DFT results

crystal  system  functional  result
subsurface O_i in ZrSi$_{2}$(021) (Si termination)  axes c < a < b, the most weakly bound atom of an adsorbed layer of 9.8 O atoms/nm² (6 per cell), with the others left on the surface, most stable site 2.58 to 5.16 Å deep  rev-vdW-DF2  vertical offset of O above the highest atoms of the clean substrate -4.64 Å; d$_{min}$(O–Si) 1.66 Å; d$_{min}$(O–Zr) 2.11 Å; shortest distance from this oxygen atom to another oxygen atom of the layer 5.12 Å; O Bader charge -1.50 e
O absorbed interstitially just beneath the Ti$_{5}$Si$_{3}$(0001) surface with Si/Ti termination  4.2 O/nm² adlayer (2 per cell), weakest-bound atom placed in its most stable position at most 2.15 Å beneath the surface, all others adsorbed  rev-vdW-DF2  vertical offset of O above the highest atoms of the clean substrate -1.52 Å; d$_{min}$(O–Ti) 2.12 Å; shortest distance from the O atom to another O atom 2.44 Å; shortest distance from this oxygen atom to another oxygen atom of the layer 2.44 Å; O Bader charge -1.35 e